{"formula": "BeZnS₂", "sg": "Pna2₁, #33", "xc": "r2SCAN", "change of the mean refractive index with pressure [10⁻³ per GPa]": 3.15, "largest stress-optic coefficient [per TPa]": 7.81, "largest acousto-optic figure of merit for longitudinal sound [10⁻¹⁵ s³/kg]": 1.22, "largest Brillouin figure n⁷p²/ρv [10⁻⁹ m² s/kg]": 124.7}